Computed values

formula  space group  case  functional  remark  result
TaC  Fm-3m, no. 225  randomly distributed Mo_Ta substitutional defects, 24% of Ta sites, equivalent to 12.0 per 100 total lattice sites  LDA on PBEsol geometries  -  Fermi-level DOS per atom 0.31 states/(eV atom)
a-W54B36N10  -  melt-quench model  LDA on PBEsol geometries  some light atoms bonded to each other; a learned potential made the glass  g(EF) 0.40 states/(eV atom)
Cu  Fm-3m, no. 225  randomly distributed F_Cu substitutional defects, 12.0 defects per 100 lattice sites  LDA on PBEsol geometries  the lattice partly rebuilt itself on relaxing  Fermi-level DOS per atom 0.26 states/(eV atom)
Ru  P63/mmc, no. 194  randomly distributed Mn_Ru substitutional defects, c = 12.0/100 per lattice site, FM starting guess  LDA on PBEsol geometries  -  Fermi-level DOS per atom 0.82 states/(eV atom)